First-principles data

When monoclinic Al$_4$N$_3$P (space group Cm) (strained +0.75% in shear between [010] and [100]) is calculated with r²SCAN, the elastic strain energy is 0.202 meV per atom and the shear stress τ is 0.687 GPa.

When orthorhombic TlLiNa$_2$I$_4$ (space group Cmmm) (under biaxial strain of -0.5% in the (010) plane) is calculated with PET-MAD-S 1.6 (machine-learned potential), the elastic strain energy is 0.224 meV per atom and the average in-plane normal stress (+ tensile, − compressive) is -0.210 GPa.

We ran r²SCAN on rhombohedral Ge$_2$Sn$_2$S$_3$Se (space group R3m) (strained +2.25% in shear between [1$\bar{1}$00] and [0001]) (remark: doubtful: it relaxed to a cell whose proportions differ from the given one's by over 8%) and found that its elastic strain energy is 0.963 meV per atom and its shear stress τ is 0.562 GPa.

When InSbS3 (space group Cmc21) (-1.2% uniaxial strain along [010]) is calculated with r2SCAN+D3(BJ)-ATM, the elastic strain energy is 0.391 meV per atom and the uniaxial stress (+ tensile, − compressive) is -0.449 GPa.